NaC6 [P2/m, No. 10] was studied in DFT (r2SCAN), where its E_form equals 0.03 eV per atom.